According to DFT-PBEsol, Sc2CuGa2 (space group C2/m) has a density of states within about 0.2 eV of the Fermi energy of 0.662 states/eV per atom, a shear modulus (VRH average) of 53.44 GPa, a polycrystalline Young's modulus (Hill) of 135.2 GPa, a Poisson's ratio (Voigt–Reuss–Hill average) of 0.266, a longitudinal sound velocity vl (polycrystalline) of 5.475 km/s and an aggregate shear-wave velocity VS of 3.094 km/s.
According to mBEEF, monoclinic TiNbSi4(100) (space group No. 12) (20.4 Å slab) has a density of states within about 0.2 eV of the Fermi energy of 0.479 states/eV per atom.
At the DFT-PBEsol level, tetragonal CaMnFeGe2(100) (space group No. 119) (3.9 Å slab) shows a density of states within about 0.2 eV of the Fermi energy of 0.600 states/eV per atom, a spin polarisation near the Fermi level of 16.36 % and a largest local spin magnetic moment μ_spin of 3.052 μ_B.
At the DFT-HSE06 level, a (101) film of NiCuIn4 (about 7 Å thick ({111} on the underlying cubic axes)) shows a density of states within about 0.2 eV of the Fermi energy of 0.417 states/eV per atom.
At the DFT-r2SCAN level, tetragonal CoPtCu2(100) (space group No. 119) (7.4 Å slab) (remark: doubtful) shows a density of states within about 0.2 eV of the Fermi energy of 0.453 states/eV per atom and a spin polarisation near the Fermi level of -44.05 %.
At the DFT-HSE06 level, cubic RhIn2(111) (space group No. 225) (7.2 Å slab) shows a density of states within about 0.2 eV of the Fermi energy of 0.579 states/eV per atom.
According to DFT-PBEsol, rhombohedral V3Ru2Ga2(10-11) (space group No. 166) (7.2 Å slab) has a density of states within about 0.2 eV of the Fermi energy of 0.931 states/eV per atom.
According to LDA (VWN), the (0001) surface of ScPt2Zn2Ga2 (space group R-3m) (20.7 Å film) has a density of states within about 0.2 eV of the Fermi energy of 0.461 states/eV per atom.
According to DFT (LDA), a (100) thin film of AuIn3 (approximately 10 Å thick) has a density of states within about 0.2 eV of the Fermi energy of 0.410 states/eV per atom.
At the r²SCAN+SOC level, hexagonal Ta2RuN3(10-10) (space group No. 189) (13.3 Å slab) shows a density of states within about 0.2 eV of the Fermi energy of 0.554 states/eV per atom.
At the DFT-r2SCAN level, rhombohedral Ta6Co7(10-11) (space group No. 166) (12.3 Å slab) shows a density of states within about 0.2 eV of the Fermi energy of 1.135 states/eV per atom.
According to DFT-r2SCAN, a (11-20) thin film of LaAuGe (approximately 9 Å thick, indexed in the ordered unit cell, with Cu on the outermost Au sites) has a density of states within about 0.2 eV of the Fermi energy of 0.548 states/eV per atom.
According to SOGGA, the (10-10) surface of Zr3Au3Cu2 (space group P-62m) (5.9 Å film) has a density of states within about 0.2 eV of the Fermi energy of 1.470 states/eV per atom.
According to HSE12s, orthorhombic MgNiSi(010) (space group No. 62) (5.9 Å slab) has a density of states within about 0.2 eV of the Fermi energy of 0.312 states/eV per atom.
According to HSE12, tetragonal Y4ScCu5(110) (space group No. 123) (4.8 Å slab) (remark: doubtful) has a density of states within about 0.2 eV of the Fermi energy of 0.475 states/eV per atom.
According to DFT-r2SCAN, the (100) surface of NbRuNiAl (space group I-4m2) (4.0 Å film) has a density of states within about 0.2 eV of the Fermi energy of 0.687 states/eV per atom.